DFT results

WNb$_2$SiGe [No. 26] was studied in rev-vdW-DF2 (remark: doubtful: it includes the strain energy of another functional's geometry), where its energy of mixing ΔE$_{mix}$ (reference states: Nb$_2$WSi$_2$ and Nb$_2$WGe$_2$, both in space group P4/mbm) equals 2.274 meV per atom.
Within rev-vdW-DF2, Nb4W2SiGe3 [Amm2] (remark: doubtful: it includes the strain energy of another functional's geometry) is found to have an energy of mixing ΔE$_{mix}$ (reference states: Nb$_2$WSi$_2$ and Nb$_2$WGe$_2$, both in space group P4/mbm) of 0.526 meV per atom.